We ran PBE+D3(BJ) on ordered In0.5Ga0.5Se [R3m] and found that its m_h* (harmonic average over directions) is 0.120 m_e, its isotropic shear modulus μ (Hill approximation) is 17.51 GPa, its Young's modulus (Voigt–Reuss–Hill average) is 43.71 GPa, its elastic tensor component C11 is 75.40 GPa and its elastic tensor component C12 is 21.63 GPa. We ran PBEsol on the (110) CuZr2 surface [C2/m] (12.0 Å thin film) and found that its mean distance to the closest neighbouring atom is 2.621 Å, its vertical distance between the film's topmost and bottommost nuclei is 11.01 Å and its minimum distance between any two atoms is 2.481 Å.